Calculated properties

| Formula | Symmetry | Functional | Result |
|---|---|---|---|
| Li3Pu2TiS6 | C2/m, monoclinic | DFT-r2SCAN | electron density-of-states effective mass 0.86 m₀; conduction band effective density of states Nc at 300 K 2e+19 cm⁻³; energy difference from the first conduction band to the next with the same spin 0.17 eV; separation between the spin-up and spin-down conduction band minima 0.55 eV; effective mass (holes) 4.4 m₀; hole DOS mass mdh 3.8 m₀ |
| C8H12N2S4 | P2_1/c, monoclinic | r²SCAN+rVV10 | electron density-of-states effective mass 4.6 m₀; conduction band effective density of states Nc at 300 K 2.5e+20 cm⁻³; energy of the next conduction band above the lowest one 0.00 eV; effective mass (holes) 6.3 m₀; hole DOS mass mdh 8.9 m₀; effective valence band density of states (300 K) 6.6e+20 cm⁻³ |
| NaAg3O2 | Ibam, orthorhombic | DFT-r2SCAN | electron density-of-states effective mass 1.1 m₀; conduction band effective density of states Nc at 300 K 2.9e+19 cm⁻³; energy of the next conduction band above the lowest one 1.14 eV; effective mass (holes) 1.1 m₀; hole DOS mass mdh 1.4 m₀; effective valence band density of states (300 K) 4.1e+19 cm⁻³ |
| CsMnHP3O10 | C2, monoclinic | r²SCAN+U | electron density-of-states effective mass 1.6 m₀; conduction band effective density of states Nc at 300 K 5.1e+19 cm⁻³; energy difference from the first conduction band to the next with the same spin 2.68 eV; effective mass (holes) 5.0 m₀; hole DOS mass mdh 4.5 m₀; effective valence band density of states (300 K) 2.4e+20 cm⁻³ |
| FeC4PH12Br4 | F-43m, cubic | r²SCAN+rVV10 | electron density-of-states effective mass 11 m₀; conduction band effective density of states Nc at 300 K 8.9e+20 cm⁻³; energy difference from the first conduction band to the next with the same spin 0.00 eV; effective mass (holes) 2.1 m₀; hole DOS mass mdh 5.8 m₀; effective valence band density of states (300 K) 3.5e+20 cm⁻³ |
| CsW3Cl9 | P-3, trigonal | r²SCAN+U+rVV10 | electron density-of-states effective mass 13 m₀; conduction band effective density of states Nc at 300 K 1.2e+21 cm⁻³; energy difference from the first conduction band to the next with the same spin 0.22 eV; separation between the spin-up and spin-down conduction band minima 0.00 eV; effective mass (holes) 4.2 m₀; hole DOS mass mdh 2.9 m₀ |
| CsNi(CN)2Br | I4/mmm, tetragonal | DFT-r2SCAN | electron density-of-states effective mass 7.5 m₀; conduction band effective density of states Nc at 300 K 5.2e+20 cm⁻³; energy difference from the first conduction band to the next with the same spin 0.55 eV; effective mass (holes) 1.5 m₀; hole DOS mass mdh 3.2 m₀; effective valence band density of states (300 K) 1.4e+20 cm⁻³ |
| LaCrSnO6 | P-31c, trigonal | r²SCAN+U | electron density-of-states effective mass 5.1 m₀; conduction band effective density of states Nc at 300 K 2.9e+20 cm⁻³; energy difference from the first conduction band to the next with the same spin 0.00 eV; separation between the spin-up and spin-down conduction band minima 1.06 eV; effective mass (holes) 6.1 m₀; hole DOS mass mdh 7.1 m₀ |
| YAlSe3 | Pm, monoclinic | r²SCAN+rVV10 | electron density-of-states effective mass 1.3 m₀; conduction band effective density of states Nc at 300 K 3.9e+19 cm⁻³; energy of the next conduction band above the lowest one 0.69 eV; effective mass (holes) 0.72 m₀; hole DOS mass mdh 2.9 m₀; effective valence band density of states (300 K) 1.2e+20 cm⁻³ |
| PbMnTeO6 | P312, trigonal | r²SCAN+U | electron density-of-states effective mass 2.5 m₀; conduction band effective density of states Nc at 300 K 1e+20 cm⁻³; energy difference from the first conduction band to the next with the same spin 0.24 eV; effective mass (holes) 0.64 m₀; hole DOS mass mdh 0.65 m₀; effective valence band density of states (300 K) 1.3e+19 cm⁻³ |
| Li5Cr2V3O10 | P-1 | r²SCAN+U | electron density-of-states effective mass 19 m₀; conduction band effective density of states Nc at 300 K 2e+21 cm⁻³; energy difference from the first conduction band to the next with the same spin 0.27 eV; effective mass (holes) 12 m₀; hole DOS mass mdh 12 m₀; effective valence band density of states (300 K) 1e+21 cm⁻³ |
| K2Li2IrO4 | C2/m, monoclinic | DFT-r2SCAN | electron density-of-states effective mass 3.1 m₀; conduction band effective density of states Nc at 300 K 1.4e+20 cm⁻³; energy difference from the first conduction band to the next with the same spin 2.23 eV; separation between the spin-up and spin-down conduction band minima 1.83 eV; effective mass (holes) 2.6 m₀; hole DOS mass mdh 3.7 m₀ |
| MnF2 | Pa-3 | r²SCAN+U | electron density-of-states effective mass 0.51 m₀; conduction band effective density of states Nc at 300 K 9.1e+18 cm⁻³; energy difference from the first conduction band to the next with the same spin 1.70 eV; effective mass (holes) 3.1 m₀; hole DOS mass mdh 4.7 m₀; effective valence band density of states (300 K) 2.5e+20 cm⁻³ |
| PaAmO4 | P4/mmm | DFT-r2SCAN | electron density-of-states effective mass 1.5 m₀; conduction band effective density of states Nc at 300 K 4.5e+19 cm⁻³; energy difference from the first conduction band to the next with the same spin 0.19 eV; effective mass (holes) 3.9 m₀; hole DOS mass mdh 3.8 m₀; effective valence band density of states (300 K) 1.8e+20 cm⁻³ |
| PbFeCr2F8 | P-1, triclinic | r²SCAN+U | electron density-of-states effective mass 0.56 m₀; conduction band effective density of states Nc at 300 K 1e+19 cm⁻³; energy difference from the first conduction band to the next with the same spin 1.86 eV; separation between the spin-up and spin-down conduction band minima 0.15 eV; effective mass (holes) 21 m₀; hole DOS mass mdh 16 m₀ |
| potassium tetracyanopalladate | P2_1/c, monoclinic | DFT-r2SCAN | electron density-of-states effective mass 4.0 m₀; conduction band effective density of states Nc at 300 K 2e+20 cm⁻³; energy of the next conduction band above the lowest one 0.00 eV; effective mass (holes) 6.0 m₀; hole DOS mass mdh 12 m₀; effective valence band density of states (300 K) 9.9e+20 cm⁻³ |